Calculated properties

Formula; System; Theory; μ_Ni in the PAW sphere at defect charge state q = -3 [μB]
hafnon (hafnium orthosilicate); nickel substitutional on hafnium; r2SCAN; 1.03